DFT results

1. InSb (F-43m), interstitial Li at the intrinsic stacking fault on (111), charge +1: r²SCAN (VASP) (remark: not checked against measurements; uncertain by about 0.005 eV from the potential step across the fault) segregation energy (on the lowest site in the fault, negative if bound, from the side of the polar fault on which the guest's energy is lower) 0.091 eV, segregation energy (on the lowest site near the fault, negative if bound, from the side of the polar fault on which the guest's energy is lower) -0.006 eV
2. the reaction Si3H8* → SiH3SiH2* + SiH3* on Si-terminated IrSi(011) (axes b < a < c) precovered with 5.1 F per nm², 1.57 nm² cell: rev-vdW-DF2 (remark: this method missed its lab check on clean surfaces' barriers; a bond is so stretched that an adsorbate may be little more than its pieces; the surface itself rearranges; only an estimate, as no saddle converged; further bonds break past the saddle) reverse activation barrier from the separately adsorbed products 3.02 eV
3. amorphous In-Ga-Zn oxide (In:Ga:Zn = 2:1:1), In atom (bonded to 5 O; 3.91 Å from the defect) at an O vacancy holding two H (charge +2; as one H on metal and a hydroxyl; the missing O was bonded to 1 In, 2 Ga and 1 Zn; nearest metals Ga at 1.7 Å, Zn at 2.0 Å, In at 2.2 Å, Ga at 2.9 Å and In at 3.8 Å): HSE06 on r²SCAN geometries (remark: such values missed their lab check, which had only other elements; a learned potential made the glass) quadrupole coupling C_Q of ¹¹⁵In -221 MHz
4. tetragonal MoSi2 (I4/mmm), Be diffusing by the vacancy mechanism, substitutional on the Si site, paired with V_Si: r2SCAN (remark: this method missed its lab check; may not be converged with the cell's size) activation energy of diffusion at a fixed vacancy concentration 1.09 eV